First-principles data

* BaLa3 intermetallic [P4/mmm], (1 1 0) surface, 5.2-Å-thick slab: DFT-HSE06 work function Φ 2.37 eV